DFT results

[r2SCAN] CsCoOsP2 (I-4m2, #119): average Bader charge of Cs = 0.75 e, average Bader charge of Co = 0.24 e, average Bader charge of Os = -0.14 e, average Bader charge of P = -0.42 e